First-principles data

Formula & Symmetry & Method & Result \\
\hline
trigonal SnTlCsCl$_6$ & P312 & r2SCAN+rVV10 shifted to the HSE06 gap & n$_o$(589 nm) 1.75; n (E ∥ c, λ = 589 nm) 1.71 \\
hexagonal GaV$_4$C$_2$P & P$\bar{6}$m2 & r2SCAN meta-GGA & g(E$_F$) 0.50 per eV per atom \\
triclinic CuLi$_2$KF$_8$ & P$\bar{1}$ & r2SCAN meta-GGA & shortest Cu–F distance 1.77 Å; shortest Li–F distance 1.89 Å; shortest K–F distance 2.74 Å \\
tetragonal HfSc$_2$Sb$_3$ & I4/mmm & r2SCAN+rVV10 & per-atom electron population of the occupied Sb(5p) states 3.9; normalized first moment of the occupied Sb 5p projected density of states about E$_F$ -3.24 eV \\